Relaxed structures from a DFT study of these cases:
- Ir in place of one Mo atom 1.2 Å below the Si-terminated hexagonal MoSi2(10-11) surface
- Ir in place of one Mo atom 1.7 Å below the Si-terminated hexagonal MoSi2(10-11) surface
- Ir in place of one Mo atom 2.4 Å below the Si-terminated hexagonal MoSi2(10-11) surface
- Ir in place of one Mo atom 4.6 Å below the Si-terminated hexagonal MoSi2(10-11) surface

They can include metastable forms, forms that only their symmetry keeps from distorting, and reference structures, such as a clean host or a free molecule. Many lattices were held, and may come from another functional. Learned potentials proposed many of the starting structures, and made any amorphous part.

A slab (1 Ir, 17 Mo and 40 Si atoms), relaxed in rev-vdW-DF2 with the first 18 atoms held:
58
Lattice="8.0505 0 0 -2.6412 8.8361 0 0 0 23.8" pbc="T T F"
Si 4.406 2.539 5.5
Si 6.859 3.272 5.518
Si 3.085 6.957 5.5
Si 5.538 7.69 5.518
Si 1.932 0.578 6.096
Si 0.611 4.996 6.096
Mo 4.406 0.114 6.648
Si 6.879 0.835 6.639
Mo 3.085 4.532 6.648
Si 5.559 5.253 6.639
Mo 0.622 2.592 7.217
Mo -0.699 7.01 7.217
Si 3.085 2.107 7.795
Mo 5.548 2.862 7.786
Si 1.764 6.525 7.795
Mo 4.228 7.28 7.786
Si 0.632 0.189 8.338
Si -0.689 4.607 8.338
Si 5.501 0.476 8.888
Si 1.752 4.177 8.876
Si 4.186 4.898 8.893
Si 0.432 8.589 8.872
Si 7.314 2.183 9.493
Si 5.994 6.599 9.498
Si 4.221 2.449 10.032
Si 2.891 6.859 10.044
Mo 1.737 1.717 10.085
Mo 0.415 6.137 10.076
Mo 5.991 4.214 10.616
Mo 4.66 8.625 10.592
Mo 4.195 0.047 11.189
Si 0.409 3.713 11.208
Mo 2.876 4.464 11.212
Si -0.912 8.129 11.198
Si 5.965 1.792 11.734
Si 4.659 6.212 11.746
Si 0.336 1.329 12.281
Si 2.892 2.11 12.332
Si -0.964 5.769 12.347
Si 1.529 6.513 12.381
Si 4.638 3.848 13.05
Si 3.301 8.252 13.024
Mo -0.946 3.31 13.385
Mo -2.289 7.777 13.37
Si 1.505 4.106 13.497
Si 0.197 8.461 13.481
Mo 4.606 1.394 14.053
Mo 3.34 5.809 14.115
Ir 1.469 1.674 14.421
Mo 0.155 6.083 14.549
Si 7.107 0.969 14.779
Si 5.819 5.305 14.864
Si 3.252 3.351 15.207
Si 1.924 7.82 15.193
Si 4.544 7.592 15.748
Si -1.152 8.067 15.713
Si 5.867 3.025 15.788
Si 0.184 3.566 15.751

A slab (1 Ir, 17 Mo and 40 Si atoms), relaxed in rev-vdW-DF2 with the first 18 atoms held:
58
Lattice="8.0505 0 0 -2.6412 8.8361 0 0 0 23.8" pbc="T T F"
Si 4.406 2.539 5.5
Si 6.859 3.272 5.518
Si 3.085 6.957 5.5
Si 5.538 7.69 5.518
Si 1.932 0.578 6.096
Si 0.611 4.996 6.096
Mo 4.406 0.114 6.648
Si 6.879 0.835 6.639
Mo 3.085 4.532 6.648
Si 5.559 5.253 6.639
Mo 0.622 2.592 7.217
Mo -0.699 7.01 7.217
Si 3.085 2.107 7.795
Mo 5.548 2.862 7.786
Si 1.764 6.525 7.795
Mo 4.228 7.28 7.786
Si 0.632 0.189 8.338
Si -0.689 4.607 8.338
Si 5.499 0.478 8.894
Si 1.746 4.175 8.872
Si 4.177 4.893 8.891
Si 0.427 8.593 8.875
Si 7.316 2.188 9.503
Si 5.995 6.607 9.492
Si 4.206 2.449 10.043
Si 2.88 6.862 10.043
Mo 1.732 1.715 10.085
Mo 0.402 6.137 10.066
Mo 5.981 4.214 10.609
Mo 4.662 8.631 10.615
Mo 4.187 0.04 11.18
Si 0.4 3.711 11.233
Mo 2.857 4.452 11.166
Si -0.919 8.128 11.233
Si 5.971 1.793 11.734
Si 4.665 6.209 11.691
Si 0.358 1.351 12.353
Si 2.824 2.107 12.399
Si -0.987 5.754 12.369
Si 1.438 6.529 12.355
Si 4.605 3.851 13.038
Si 3.313 8.261 12.963
Mo 7.047 3.345 13.389
Mo -2.303 7.73 13.402
Si 1.519 4.063 13.563
Si 0.198 8.484 13.564
Ir 3.284 5.855 13.816
Mo 4.674 1.365 14.037
Mo 1.447 1.688 14.584
Mo 0.193 6.087 14.558
Si 7.11 0.919 14.737
Si 5.886 5.377 15.003
Si 2.041 7.745 15.218
Si 3.357 3.232 15.293
Si 0.122 3.659 15.747
Si 4.483 7.223 15.73
Si -1.137 8.07 15.734
Si 5.808 3.035 15.794

A slab (1 Ir, 17 Mo and 40 Si atoms), relaxed in rev-vdW-DF2 with the first 18 atoms held:
58
Lattice="8.0505 0 0 -2.6412 8.8361 0 0 0 23.8" pbc="T T F"
Si 4.406 2.539 5.5
Si 6.859 3.272 5.518
Si 3.085 6.957 5.5
Si 5.538 7.69 5.518
Si 1.932 0.578 6.096
Si 0.611 4.996 6.096
Mo 4.406 0.114 6.648
Si 6.879 0.835 6.639
Mo 3.085 4.532 6.648
Si 5.559 5.253 6.639
Mo 0.622 2.592 7.217
Mo -0.699 7.01 7.217
Si 3.085 2.107 7.795
Mo 5.548 2.862 7.786
Si 1.764 6.525 7.795
Mo 4.228 7.28 7.786
Si 0.632 0.189 8.338
Si -0.689 4.607 8.338
Si 5.498 0.472 8.893
Si 1.756 4.18 8.858
Si 4.18 4.894 8.893
Si 0.427 8.59 8.872
Si 7.307 2.178 9.499
Si 5.988 6.602 9.502
Si 4.205 2.44 10.038
Si 2.891 6.859 10.048
Mo 1.726 1.714 10.075
Mo 0.407 6.135 10.073
Mo 5.983 4.199 10.631
Mo 4.659 8.635 10.631
Si 0.425 3.723 11.146
Mo 4.187 0.039 11.19
Mo 2.852 4.46 11.176
Si -0.908 8.117 11.212
Si 5.96 1.772 11.739
Si 4.653 6.186 11.76
Si 0.403 1.309 12.321
Si -0.96 5.78 12.343
Si 2.848 2.112 12.371
Si 1.52 6.51 12.388
Si 4.671 3.854 13
Si 3.317 8.266 13.011
Ir -0.89 3.321 13.267
Mo -2.289 7.737 13.399
Si 1.562 4.082 13.525
Si 0.202 8.498 13.52
Mo 3.375 5.793 14.027
Mo 4.692 1.41 14.052
Mo 1.468 1.678 14.517
Mo 0.152 6.051 14.539
Si 7.15 0.797 14.848
Si 5.762 5.595 15.07
Si 3.302 3.388 15.171
Si 1.961 7.745 15.155
Si 5.908 3.153 15.595
Si 0.191 3.633 15.67
Si -1.126 8.028 15.738
Si 4.465 7.466 15.88

A slab (1 Ir, 17 Mo and 40 Si atoms), relaxed in rev-vdW-DF2 with the first 18 atoms held:
58
Lattice="8.0505 0 0 -2.6412 8.8361 0 0 0 23.8" pbc="T T F"
Si 4.406 2.539 5.5
Si 6.859 3.272 5.518
Si 3.085 6.957 5.5
Si 5.538 7.69 5.518
Si 1.932 0.578 6.096
Si 0.611 4.996 6.096
Mo 4.406 0.114 6.648
Si 6.879 0.835 6.639
Mo 3.085 4.532 6.648
Si 5.559 5.253 6.639
Mo 0.622 2.592 7.217
Mo -0.699 7.01 7.217
Si 3.085 2.107 7.795
Mo 5.548 2.862 7.786
Si 1.764 6.525 7.795
Mo 4.228 7.28 7.786
Si 0.632 0.189 8.338
Si -0.689 4.607 8.338
Si 5.515 0.476 8.882
Si 1.736 4.167 8.853
Si 4.229 4.903 8.855
Si 0.434 8.597 8.866
Si 7.323 2.187 9.494
Si 6.013 6.606 9.5
Si 4.245 2.419 10.02
Si 2.889 6.901 10.024
Mo 1.746 1.746 10.079
Mo 0.447 6.113 10.089
Mo 5.972 4.227 10.606
Mo 4.673 8.625 10.608
Ir 2.918 4.458 11.104
Mo 4.207 0.056 11.176
Si 0.423 3.741 11.195
Si -0.895 8.14 11.223
Si 5.992 1.805 11.742
Si 4.676 6.204 11.757
Si 0.384 1.361 12.325
Si -0.928 5.775 12.344
Si 2.832 2.095 12.375
Si 1.493 6.587 12.418
Si 4.701 3.871 13.017
Si 3.334 8.272 13.009
Mo -0.907 3.364 13.358
Mo -2.273 7.768 13.38
Si 0.204 8.514 13.559
Si 1.5 4.097 13.658
Mo 4.675 1.43 14.009
Mo 3.353 5.806 13.985
Mo 1.489 1.684 14.535
Mo 0.167 6.114 14.566
Si 7.142 0.944 14.782
Si 5.822 5.415 14.836
Si 3.338 3.367 15.143
Si 2.005 7.796 15.172
Si 5.87 3.107 15.706
Si 0.158 3.629 15.786
Si 4.524 7.495 15.752
Si -1.162 8.062 15.758
